Computed values

With DFT-HSE06, we obtain for rhombohedral aluminium carbide [R3̄m] (remark: doubtful: it includes the strain energy of another functional's geometry) an E_form of -0.20 eV atom⁻¹. In experiments on it, the formation enthalpy is -49.5 kcal/mol (rhombohedral).
Calculations on MnPb₄Se₂Te₃ [I4mm] (+2.4% biaxial strain parallel to (001)) with r²SCAN+rVV10 (remark: not the ground state) yield a V/N of 31.7 Å³/atom.
With DFT-r2SCAN, we obtain for Al₂Hg₄Y₃ [C2/m] a crystallographic density Dx of 9.023 g cm⁻³, a mean nearest-neighbor separation of 2.811 Å, a unit-cell edge length a of 10.98 Å, a b of 4.679 Å, a c-axis length of 8.884 Å and a β (conventional cell) of 115.1 deg.
With DFT (LDA), we obtain for CoCuP₂O₇ [C2] a maximum local spin moment of 2.744 μB.